DFT results

optB88-vdW//rev-vdW-DF2 gives the decomposition of adsorbed MoO(OH) to adsorbed MoO and OH over the Mo/N-terminated (001) surface of β-Mo₂N (remark: this method puts whole depositions too far uphill) a reaction energy for separately adsorbed reactants and products of 1.33 eV. HSE06 predicts that an Au_{Ga} center in beta-Ga₂O₃ in C2/m, No. 12 (at the 4i position with 6 O nearest neighbours at 2.00 Å on average) has a 300 K emission peak width (FWHM) for capture of a CBM electron by the +1 charge state of 0.72 eV.